DFT results

compound, symmetry, system, method, result
CuHgSCl, Pmma, "(001) surface, ending in Cl over Cu2Hg", r2SCAN+rVV10, outer atoms move out from slab middle (Cl) 0.02 Å
Al4Co5Si, P4/mmm, "(110) surface plane, Al4Co5Si-terminated, with Al4Co5Si beneath", r²SCAN, outer atoms move out from slab middle (Al) 0.08 Å; outer atoms move out from slab middle (Si) 0.09 Å
In3S4, Fd-3m, "(111) surface, ending in half a plane of In over In and 3 S", r²SCAN, outer atoms move out from slab middle (In) 0.16 Å
ordered CuIn0.5Ga0.5O2, P-3m1, "(01-11) surface plane, terminated by a half-occupied layer of Ga, with O beneath", r²SCAN, outer atoms move out from slab middle (Ga) -0.95 Å